DFT results

At the PBEsol on HSE06 geometries level, the aluminum–chlorine complex (Al<sub>Zr</sub>–Cl<sub>O</sub>) in monoclinic zirconium(IV) oxide (charge +1, spin 1/2, on the O site with 3 Zr at a mean 2.09 Å, about C1 symmetry, nucleus: O with 3 Zr at 2.06 to 2.17 Å, 2.65 Å from the atom with the most spin) (remark: this charge is never the stable one; the sign means little, as η is near 1) shows a nuclear quadrupole coupling constant of ¹⁷O of -1.22 MHz.

At the PBEsol on HSE06 geometries level, the silicon–hydrogen complex (Si<sub>Hf</sub>–H<sub>i</sub>) in hafnium(IV) oxide (HfO<sub>2</sub>) (Pca2<sub>1</sub>, orthorhombic) (charge 0, spin 1/2, about C1 symmetry, nucleus: O with 1 Si at 1.64 Å and 2 Hf at 2.19 to 2.21 Å, 1.64 Å from the atom with the most spin) (remark: this charge is never the stable one; the electron may be partly the host's own; the sign means little, as η is near 1) shows a nuclear quadrupole coupling constant of ¹⁷O of -2.75 MHz.

At the r2SCAN on HSE06 geometries level, the aluminum–titanium complex (Al<sub>Hf</sub>–Ti<sub>Hf</sub>) in hafnium zirconate (HfZrO<sub>4</sub>) (Pc, monoclinic) (polar orthorhombic phase, Hf and Zr in alternate (001) planes, charge -2, spin 1/2, about C1 symmetry, nucleus: O with 1 Hf at 2.00 Å, 1 Zr at 2.10 Å and 1 Ti at 2.13 Å, 2.13 Å from the atom with the most spin) shows a nuclear quadrupole coupling constant of ¹⁷O of 1.61 MHz and a ∫(ρ↑ − ρ↓) dV over the atom's Voronoi cell of 0.021 electrons.

According to r2SCAN on HSE06 geometries, interstitial molybdenum (Mo<sub>i</sub>) in alpha-aluminum(III) oxide (R-3c, rhombohedral) (charge +1, spin 1/2, about Ci symmetry, nucleus: O with 4 Al at 1.87 to 2.11 Å and 1 Mo at 2.14 Å, 2.14 Å from the atom with the most spin, mean of 2 alike) has a nuclear quadrupole coupling constant of ¹⁷O of 1.66 MHz and a ∫(ρ↑ − ρ↓) dV over the atom's Voronoi cell of 0.019 electrons.

According to r2SCAN on HSE06 geometries, Hg on Si's site in α-quartz SiO2 (P3221) (charge -1, spin 1/2, about C2 symmetry, nucleus: O with 1 Si at 1.58 Å and 1 Hg at 2.20 Å, 2.2 Å from the atom with the most spin, mean of 2 alike) (remark: the sign means little, as η is near 1) has a nuclear quadrupole coupling constant of ¹⁷O of -4.92 MHz.

At the r2SCAN on HSE06 geometries level, manganese on the titanium site (Mn<sub>Ti</sub>) in rutile (titanium(IV) oxide) (charge +1, spin 2, about C1 symmetry, nucleus: O with 1 Mn at 1.89 Å and 2 Ti at 1.92 to 2.05 Å, 1.89 Å from the atom with the most spin, mean of 4 alike) (remark: a lower, rearranged state exists) shows a nuclear quadrupole coupling constant of ¹⁷O of -3.34 MHz and a ∫(ρ↑ − ρ↓) dV over the atom's Voronoi cell of 0.075 electrons.

According to PBEsol on HSE06 geometries, La on Zr's site next to a vacancy of O in ZrSiO4 (I41/amd) (charge -2, spin 1/2, about Cs symmetry, nucleus: O with 1 Si at 1.72 Å and 2 Zr at 2.08 to 2.21 Å, 4.37 Å from the atom with the most spin, mean of 2 alike) (remark: the sign means little, as η is near 1) has a nuclear quadrupole coupling constant of ¹⁷O of 2.05 MHz.